## Ra2YAsO6 (Fm-3m)
DFT-r2SCAN results
remark: doubtful
harmonic average of the effective mass of holes over crystal directions: 1.805 m_e

## Fr2RbH3 (I4/mmm)
PBEsol+SOC results
harmonic average of the effective mass of holes over crystal directions: 0.613 m_e

## YCuOSe (P4/nmm)
LDA (VWN) results
harmonic average of the effective mass of holes over crystal directions: 0.517 m_e

## RbYLuF7 (Amm2)
DFT-r2SCAN results
remark: doubtful
harmonic average of the effective mass of holes over crystal directions: 6.769 m_e

## GaBNAs (P-6m2)
GLLB-SC results
harmonic average of the effective mass of holes over crystal directions: 0.188 m_e

## InGa2P2As (I-4m2)
DFT-PBEsol results
harmonic average of the effective mass of holes over crystal directions: 0.128 m_e
Voigt–Reuss–Hill shear modulus: 41.53 GPa
Hill-averaged Young's modulus: 104.7 GPa
elastic stiffness coefficient c11: 135.3 GPa
elastic stiffness coefficient c12: 27.81 GPa

## PbCd2S3 (Imm2)
MGGAC results
remark: doubtful
harmonic average of the effective mass of holes over crystal directions: 1.410 m_e

## AlInSiS (Cc)
mBEEF results
harmonic average of the effective mass of holes over crystal directions: 0.406 m_e
formation energy referenced to the I-42d phases of Al2SiS and In2SiS: -8.591 meV atom⁻¹

## CsAuC2 (P42/mmc)
DFT-PBEsol results
harmonic average of the effective mass of holes over crystal directions: 0.775 m_e
elastic stiffness coefficient c11: 192.6 GPa
elastic stiffness coefficient c12: 2.73 GPa
elastic stiffness coefficient c13: 5.99 GPa
elastic stiffness coefficient c33: 13.90 GPa

## NaAgHgGeSSe3 (P1)
DFT-r2SCAN results
remark: doubtful
harmonic average of the effective mass of holes over crystal directions: 1.084 m_e

## Pb2CdSeS2 (C2/c)
DFT-r2SCAN results
harmonic average of the effective mass of holes over crystal directions: 0.257 m_e
Γ-point frequency of the computational cell's topmost phonon branch: 233.4 1/cm

## Sc6S2Se2Te5 (C2/m)
DFT-r2SCAN results
harmonic average of the effective mass of holes over crystal directions: 0.323 m_e